{"compound": "AlMo", "space_group": "C2/m", "method": "PET-OMAD-S (machine-learned potential)", "VRH shear modulus G [GPa]": 61.34, "E_Hill [GPa]": 164.4, "νH": 0.340, "polycrystalline P-wave velocity [km/s]": 6.093, "polycrystalline shear wave velocity [km/s]": 3.002, "ΘD (elastic) [K]": 406.9}
{"compound": "SrW2Se6", "space_group": "C2/m", "method": "PET-MAD-S 1.6 (machine-learned potential)", "VRH shear modulus G [GPa]": 17.68, "E_Hill [GPa]": 47.31, "νH": 0.338, "polycrystalline P-wave velocity [km/s]": 3.373, "polycrystalline shear wave velocity [km/s]": 1.669, "ΘD (elastic) [K]": 185.9}